Simulation summary

When tetraisopropoxohafnium adsorbed on a full inhibitor layer of acetic acid (bound by AcOH → C2H3O2* + ½ H2; 6.7 per nm²), less one molecule per cell, on bare Cu(111) surface (1.48 nm² cell) is calculated with transition-state theory on rev-vdW-DF2//r2SCAN+rVV10 (remark: not checked against measurements; with estimated vibrations), the base-10 logarithm of the rate constant for desorption of the intact molecule in s⁻¹ at 150 °C is 12.7. When (1,3-cyclohexadiene)(p-cymene)ruthenium adsorbed on a full inhibitor layer of acetylacetone (enol) (bound by Hacac → C5H7O2* + ½ H2; 3.4 per nm²) on TiN(100) (clean surface) (1.78 nm² cell) is calculated with transition-state theory on rev-vdW-DF2//r2SCAN+rVV10 (remark: not checked against measurements; its electronic state is in doubt; with estimated vibrations), the base-10 logarithm of the rate constant for desorption of the intact molecule in s⁻¹ at 150 °C is 12.6.